DFT results

According to DFT-PBEsol, ordered Mg0.25Cd0.75S0.5Te0.5 (Pm) has a hole mass (harmonic mean over directions) of 0.250 m_e, a shear modulus (Hill average) of 14.37 GPa, a Young's modulus (Hill average) of 39.16 GPa, a Poisson's ratio (Hill average) of 0.362 and a longitudinal speed of sound in a polycrystal of 3.677 km/s.
At the DFT-r2SCAN level, HgWO4 (I41/a) shows a hole mass (harmonic mean over directions) of 2.207 m_e.
At the TASK level, Ag2HPS4 (P1) (remark: doubtful) shows a hole mass (harmonic mean over directions) of 1.232 m_e.
At the r²SCAN+SOC level, YSc2GaN4 (Pm) shows a hole mass (harmonic mean over directions) of 0.650 m_e.
According to AK13, Sr2SnS3 (C2/c) (remark: doubtful) has a hole mass (harmonic mean over directions) of 0.728 m_e.
At the r²SCAN+SOC level, Rb5HBr3F (Cm) shows a hole mass (harmonic mean over directions) of 7.658 m_e.
According to MS0, CsNaCdSnS4 (I-4) has a hole mass (harmonic mean over directions) of 1.317 m_e.
According to AK13, Cd2Zn2STe3 (Amm2) has a hole mass (harmonic mean over directions) of 0.362 m_e.